Simulation summary

Al₃Ru₆Nb₂Ti (C2/m, #12), Ga_Al (site 2 of 2), 1 of 6 replaced / DFT-r2SCAN / density of electronic states g(E) within roughly 0.4 eV on either side of the Fermi level: 0.465 states/eV per atom
Sr₂Pd₄GeBi₃ (P4̄m2, #115), Pd_Bi× (4-fold site), 30 atoms/cell / HSEsol / density of electronic states g(E) within roughly 0.4 eV on either side of the Fermi level: 0.416 states/eV per atom
Ta2AlC MAX phase (P63/mmc), Ti substituting for Ta, 1 in 16 / r2SCAN+SOC / density of electronic states g(E) within roughly 0.4 eV on either side of the Fermi level: 0.285 states/eV per atom
AlZrMg₁₄ (Amm2, #38), Au_Mg (site 5 of 7), 1 of 28 replaced / DFT-r2SCAN / density of electronic states g(E) within roughly 0.4 eV on either side of the Fermi level: 0.422 states/eV per atom
Sc₃S₄ (I4/mmm, #139), V_S× (4-fold site), 35 atoms/cell / DFT-PBEsol / density of electronic states g(E) within roughly 0.4 eV on either side of the Fermi level: 0.403 states/eV per atom
PdZr₆Te₂ (P31m, #157), Pd_Zr× (12-fold site), 27 atoms/cell / DFT-PBEsol / density of electronic states g(E) within roughly 0.4 eV on either side of the Fermi level: 0.727 states/eV per atom
LaB2C6 (P6/mmm) / DFT-PBEsol / density of electronic states g(E) within roughly 0.4 eV on either side of the Fermi level: 0.205 states/eV per atom / G_VRH: 79.00 GPa / isotropic Young's modulus in the Voigt–Reuss–Hill (VRH) scheme: 203.5 GPa / elastic constant C11: 565.1 GPa / elastic constant C12: 100.8 GPa / elastic constant C13: 29.94 GPa
W₃B₂ (P4/mbm, #127) / DFT-HSE06 / density of electronic states g(E) within roughly 0.4 eV on either side of the Fermi level: 0.354 states/eV per atom